Q: What does r2SCAN+rVV10 give for monoclinic (P21/c) HfO2 with Si on 12.5% of the cation sites (stress-free, one quasi-random Hf28Si4O64 cell) (remark: the monoclinic phase is strongly distorted)?
A: The density is 9.450 g/cm³ and the effective polar phonon frequency is 319 cm-1.

Task: estimate the r2SCAN+rVV10//rev-vdW-DF2 result for the reaction Cu(dmap)2(g) + 2 Al(CH3CH(CH2)CH3)3(g) → CuAl2(s) + Hdmap(g) + CH3N(CH3)CH2C(CH3)O(g) + 6 CH3C(CH2)CH3(g) + 3 H2(g) (Hdmap: 1-dimethylamino-2-propanol, dmap: 1-dimethylamino-2-propoxide) (remark: this method missed its lab check, putting depositions too far uphill).
Answer: electronic reaction energy 3.86 eV, reaction free energy with each gas at 1 bar (200 °C) -3.02 eV, reaction free energy with each gas at 1 bar (300 °C) -4.26 eV and reaction free energy with each gas at 1 bar (400 °C) -5.50 eV

Task: estimate the rev-vdW-DF2//r2SCAN+rVV10 result for MoO2Cl2 adsorbed on a full inhibitor layer of pivalic acid (bound by tBuCOOH → C5H9O* + O* + ½ H2; 2.6 per nm²) on pristine Mo(110) (1.54 nm² cell) (remark: not checked against measurements; it binds more strongly between the inhibitors).
Answer: molecular adsorption energy (negative if bound) -0.35 eV

Q: What does one-shot HSE06 on r2SCAN+rVV10 orbitals and geometries give for a free-standing (110) film of 8 cation layers cut from monoclinic (P21/c) HfO2 (with 1 HCl taken up on each face per 38 Å² cell) (remark: not checked against measurements)?
A: The surface energy (mean of both faces, relative to the crystal and free HCl at 0 K) is 0.5 J/m², the energy relative to the bulk monoclinic (P21/c) phase and free HCl at 0 K is 157.0 meV per cation and the energy change from the bare film (per HCl taken up, negative if favorable) is -2.327 eV.

Q: What does optB88-vdW//r2SCAN+rVV10 give for the reaction WOCl4 → WOCl3* + Cl* at a full inhibitor layer of butanethiol (bound by BuSH → C4H9* + S* + ½ H2; 2.7 per nm²), less one molecule per cell, on pristine W(110) (1.48 nm² cell) (remark: not checked against measurements)?
A: The reaction energy (from the separated reactants to the adsorbed products) is -3.83 eV.

Task: estimate the CCSD(T)//ωB97X-D3(BJ) result for gaseous CCl4 (name: carbon tetrachloride).
Answer: vertical ionization energy 11.59 eV

Q: What does DFT-r2SCAN give for a defect pair of a B-for-Al substitution and H at an interstitial site (B_Al–Hᵢ) in wurtzite aluminium nitride (charge -1, atom: N with 1 B at 1.63 Å and 3 Al at 1.90 to 1.92 Å, 1.6 Å from the defect)?
A: The Bader charge of N (ground state) is -2.31 e and the change in the Bader charge of N (from the perfect crystal) is 0.09 e.

Task: estimate the optB88-vdW//rev-vdW-DF2 result for the reaction cyclo[C(CHCH)CHCHCHCH]* + O* → cyclo[C(CHCH)CCHCHCH]* + OH* on Rh(211) (remark: not checked against measurements).
Answer: reaction energy (each species adsorbed separately) -0.11 eV

Q: What does transition-state theory on rev-vdW-DF2//r2SCAN+rVV10 give for RuO4 adsorbed on a full inhibitor layer of butylphosphonic acid (bound by BuPO3H2 + OH* → PC4H10O3* + H2O; 3.4 per nm²), less one molecule per cell, on amorphous SiO₂ with 4.1 OH/nm² (1.45 nm² cell, gas at 10 Pa) (remark: not checked against measurements; one patch of a glass that a learned potential made; the slab has a lower form; with estimated vibrations)?
A: The log10 of the equilibrium fractional coverage by the intact molecule, ignoring reactions (250 °C) is -7.9.

Q: What does B2GP-PLYP-D3(BJ)//ωB97X-D3(BJ) give for the gas-phase dissociative ionization e⁻ + Pt(MeCp)Me → Pt(MeCp) + CH3⁺ + 2 e⁻ (remark: not checked against measurements; a ground state's spin is unsure)?
A: The thermochemical threshold energy at 0 K is 12.70 eV.

Q: What does DFT-HSE06 give for the tetragonal (P42/nmc) phase of Hf₀.₅Zr₀.₅O₂ doped with Ho on 6.25% of cation sites, with 1.56% of the O sites vacant for charge compensation (stress-free, one quasi-random Hf15Zr15Ho2O63 cell) (remark: the same calculation in r2SCAN+rVV10 missed its lab check)?
A: The mean static permittivity (at fixed strain) is 50.7, the lowest principal static permittivity (at fixed strain) is 20.7, the middle principal static permittivity (at fixed strain) is 59.4 and the highest principal static permittivity (at fixed strain) is 72.0.

Q: What does DFT-r2SCAN give for NaPd3H2 (space group Cmmm) (r2SCAN structure, axes c < a < b)?
A: The mean Fermi velocity is 6.44 ×10⁵ m/s.